DFT results

Crystal; System; Functional; Remark; Result
one Na atom on free-standing monolayer 1H-MoS2 with two S vacancies, one in each face and as close as they can be, at 4% biaxial tension; -; r2SCAN+rVV10; "this method missed its lab check; the highest hop lies on one face, not in the crossing"; "transition-state energy for penetration relative to the free atom 0.03 eV; energy of the penetration transition state referenced to bulk Na 1.16 eV; energy change from an adatom on the pristine sheet to the transition state for crossing the sheet 2.17 eV"
SiH2Cl adsorbed on Si-terminated MnP-type RhSi(011) (axes b < a < c) precovered with 4.4 CH2CHCH2 per nm²; supercell area of 1.58 nm²; optB88-vdW//rev-vdW-DF2; "the same calculation in rev-vdW-DF2 missed its lab check on clean surfaces; the layer rearranges into a higher form than its reference, and a lower one may exist"; formation energy E_f with respect to gaseous SiH₄, HCl and H₂ -1.38 eV